DFT results

Q: What does r²SCAN give for MgZrPd2 [Cmmm] (+3% biaxial strain in the (100) plane)?
A: The cell volume per atom is 18 Å3/atom.

Task: estimate the rev-vdW-DF2 result for ordered NiSe1.5S0.5 [C2/m] ((010) in-plane biaxial strain of +0.75%).
Answer: density of states N(E) averaged over approximately E_F ± 0.4 eV 0.504 states/eV per atom, elastic strain energy 0.682 meV/atom and mean in-plane stress σ_∥ (positive = tensile) 0.952 GPa

Q: What does MACE-MPA-0 (machine-learned potential) give for beta-mercury(II) sulfide [F-43m]?
A: The enthalpy of formation is -0.1 eV per atom.
Experiment gives HgS (F-43m) a formation enthalpy of -53.6 kJ/mol (metacinnabar, 298.15 K).

Task: estimate the GGA-PBEsol result for HgAg2SiS3Te [Cm] ((010) in-plane biaxial strain of -2%).
Answer: theoretical lowest direct band-gap energy E_dir 0.406 eV

Task: estimate the HLE17 result for In2B4PSb5 [P3m1] ((0001) in-plane biaxial strain of +0.75%).
Answer: density of states N(E) averaged over approximately E_F ± 0.4 eV 0.341 states/eV per atom

Task: estimate the vdW-DF-cx result for Pb2La4O [I4/mmm].
Answer: density of states N(E) averaged over approximately E_F ± 0.2 eV 1.218 states/eV per atom

Q: What does MACE-MPA-0 (machine-learned potential) give for Ca2MnBiO6 [C2/m] (-1.6% uniaxial strain along [010])?
A: The cell volume per atom is 13 Å3/atom.

Q: What does GGA-PBEsol give for AlScY2N4 [C2/m] (+1% axial strain in the [010] direction)?
A: The elastic strain energy is 1.042 meV/atom and the applied uniaxial stress (σ > 0 for tension) is 2.786 GPa.

Q: What does HSE give for Sr2In3GaO8 [R-3m]?
A: The electron effective mass is 0.30 m_e.

Task: estimate the r²SCAN result for Ir2Ta [Cmmm].
Answer: cell parameter a 3.933 Å, cell length b 12.05 Å, unit-cell edge length c 3.870 Å, ρ 20.47 g cm⁻³, average distance from each atom to its closest neighbor 2.726 Å and minimum first-shell coordination distance d_min of Ir 2.703 Å

Task: estimate the MACE-MPA-0 (machine-learned potential) result for Al5Ir2NiCo2 [P-1] (P-1 configuration).
Answer: enthalpy of formation -0.7 eV per atom

Q: What does rVV10 give for Pb2H2Cl4 [P21/c]?
A: The cell volume per atom is 26 Å3/atom.

Task: estimate the GGA-PBEsol result for hexagonal zinc telluride [P63mc] ((11-20) in-plane biaxial strain of -3%).
Answer: electron effective mass 0.18 m_e
As measured, unstrained ZnTe (F-43m) has an electron mass of 0.12 m_e (average weighted mass).

Q: What does GGA-PBEsol give for Al8Cu4Np [I4/mmm] (remark: doubtful)?
A: The density of states N(E) averaged over approximately E_F ± 0.4 eV is 0.663 states/eV per atom and the degree of spin polarisation around E_F is 58.42 %.

Task: estimate the PET-MAD-S 1.6 (machine-learned potential) result for Pd2LaMg [R-3m].
Answer: lowest zone-centre optic mode frequency (negative when imaginary) 89.11 cm⁻¹

Q: What does GGA-PBEsol give for Sn4AgCuZrHf [Pmm2]?
A: The theoretical band gap is 0.0 eV.

Q: What does HSE give for In4Ga3P3As4 [R3m]?
A: The cell parameter a is 4.129 Å, the unit-cell edge length c is 71.03 Å, the ρ is 5.041 g cm⁻³, the average distance from each atom to its closest neighbor is 2.489 Å, the minimum first-shell coordination distance d_min of As is 2.460 Å and the maximum distance from As to its first-shell neighbors is 2.645 Å.

Q: What does GGA-PBEsol give for InHgBa [C2/m]?
A: The density of states N(E) averaged over approximately E_F ± 0.2 eV is 0.633 states/eV per atom.

Task: estimate the r²SCAN result for PbFe2Ba3O9 [P-3m1] (remark: not the ground state).
Answer: ρ 7.285 g cm⁻³, average distance from each atom to its closest neighbor 2.136 Å, cell parameter a 5.724 Å, unit-cell edge length c 7.029 Å and mean Pb-site bond distance (CN = 6) 2.158 Å

Q: What does PET-OMat-S (machine-learned potential) give for FeMo2Te4 [P-1]?
A: The lowest zone-centre optic mode frequency (negative when imaginary) is 69.03 cm⁻¹.

Task: estimate the HSE result for AuSr2LiO4 [P4/mmm] ((001) in-plane biaxial strain of -2%).
Answer: cell volume per atom 14 Å3/atom

Task: estimate the r2SCAN+rVV10 result for Fe4C2AsSe [P-6m2].
Answer: magnetic moment 0.8 Bohr magnetons per atom

Q: What does LDA give for InGeP [P63mc] (ε_biax = -4.5% in the (11-20) plane, all other strains zero)?
A: The density of states N(E) averaged over approximately E_F ± 0.2 eV is 0.408 states/eV per atom.

Task: estimate the PET-OMat-S (machine-learned potential) result for Zn8NbMn3 [P3m1].
Answer: C44 44.94 GPa, Poisson's ratio (Voigt–Reuss–Hill average) 0.253, longitudinal wave speed c_L in a polycrystal 4.651 km s⁻¹, polycrystalline shear wave velocity 2.675 km s⁻¹ and Debye temperature (elastic) 361.5 K